Simulation summary

We ran LDA on LaCu4In (No. 65) and found that its mean density of states in a window of roughly ±0.2 eV centred on E_F is 0.525 states/eV per atom.

We ran TM on CdI2-type VTe2 (-0.5% axial strain in the [0001] direction) and found that its mean density of states in a window of roughly ±0.2 eV centred on E_F is 0.760 states/eV per atom, its average Fermi velocity is 2.329 10⁵ m/s, its spin polarisation of the electronic states near the Fermi level is 54.56 % and its maximum local spin moment is 1.208 μB.

We ran OFR2 on ThBi (R-3m) (+2% uniaxial strain along [0001]) and found that its mean density of states in a window of roughly ±0.2 eV centred on E_F is 1.019 states/eV per atom and its average Fermi velocity is 5.738 10⁵ m/s.

We ran rev-vdW-DF2 on Ge3S5Te (No. 156) and found that its mean density of states in a window of roughly ±0.2 eV centred on E_F is 0.249 states/eV per atom.